Calculated properties

K4BeP2 (R-3m) by r²SCAN+D3(BJ)-ATM => orientationally averaged electronic relative permittivity εr,∞ 3.978, directionally averaged long-wavelength refractive index 1.994
Ba2Er2O5 (C2/m, monoclinic), biaxial ε∥ = +1.5%, (010) plane by PBEsol => largest local magnetic moment (spin contribution) 2.861 μ_B, energy relative to the unstrained structure 2.580 meV per atom, half-trace of the in-plane stress tensor (compression negative) 1.624 GPa